## Rb4AuICl2 (space group P2/m)
DFT-HSE06 results
calculated bandgap: 3.79 eV

## Sn2CGe (space group I-42d)
DFT-HSE06 results
calculated bandgap: 0.50 eV

## TaPt2S2Se4 (space group P3m1)
DFT-r2SCAN results
calculated bandgap: 0.00 eV

## BaCu2Ni (space group R3m), lattice parameters set to BaIr2Ni values
DFT-HSE06 results
calculated bandgap: 0.00 eV

## SrCaMgS3 (space group C2/c), lattice parameters set to SrCaMgSe3 values
CAM-B3LYP results
calculated bandgap: 6.21 eV

## Ni3SnN (space group Pm-3m), under biaxial strain of -3% in the (111) plane
BLYP results
calculated bandgap: 0.00 eV

## MgPbS2 (space group C2/m)
GW (G0W0@r²SCAN) results
calculated bandgap: 1.76 eV

## Na2Li2BaP2 (space group R-3m)
SG4 results
calculated bandgap: 0.82 eV

## KTaF6 (space group R-3)
DFT-HSE06 results
calculated bandgap: 8.69 eV

## Pd3Ga2B (space group Pmm2)
HISS+SOC results
calculated bandgap: 0.00 eV

## Li2InGaSe4 (space group I-4)
evGW0@r²SCAN results
calculated bandgap: 3.51 eV

## LiRhSSe (space group R3m)
N12 results
calculated bandgap: 0.71 eV